Calculated properties

the dissociation of Mo(acac)2* into Mo(CH3C(O)CHC(CH2)O)(acac)* and H* on the Mo(111) surface (acac: acetylacetonate) was studied in rev-vdW-DF2, where its C-H bond length in the transition state (breaking bond) equals 1.51 Å, its magnitude of the imaginary vibrational wavenumber at the saddle point, slab kept rigid equals 821 cm^-1, its transition-state net Bader charge of the adsorbate equals -1.97 e and its zero-point vibrational energy correction to the forward reaction barrier equals -0.10 eV.